{"formula": "Ca1 Mo2 O4", "sg": "No. 63", "xc": "DFT (r2SCAN)", "mean density of states in a window of roughly ±0.4 eV centred on EF [states/eV per atom]": 0.283}
{"formula": "Lu3InS", "sg": "Pm-3m", "xc": "hybrid DFT (HSE06)", "remark": "doubtful: it includes the strain energy of another functional's geometry", "heat of formation [eV atom⁻¹]": -0.88}
{"formula": "Sn2 Sr1 Te3", "sg": "No. 164", "xc": "hybrid DFT (HSE06)", "calculated direct band gap [eV]": 1.074}
{"formula": "Au1 Ni1 Y1 Zn1", "sg": "No. 160", "xc": "PBEsol+DMFT", "largest long-lived d-shell local moment in the paramagnetic state [μB]": 0.051, "largest instantaneous d-electron local moment [μB]": 0.938, "quasiparticle mass enhancement": 1.112}